Computed values

* amorphous InGaZnO4 of low density (5.53 g/cm³), O atom (bonded to 1 In, 1 Ga and 1 Zn; 2.71 Å from the defect) at an O vacancy holding one H (charge +1; as H on metal; the missing O was bonded to 1 In, 1 Ga and 2 Zn; nearest metals Ga at 1.9 Å, Zn at 2.0 Å, In at 2.3 Å, Zn at 2.6 Å and Ga at 3.5 Å): r²SCAN (remark: not checked against measurements; a learned potential made the glass; without the cell's charged background, about 0.2 eV higher per unit of positive charge; with the core hole its sign may differ) initial-state O 1s binding-energy shift (relative to its element's mean in the defect-free film) 0.27 eV, initial-state O 1s binding-energy shift (relative to the same atom without the defect) 0.51 eV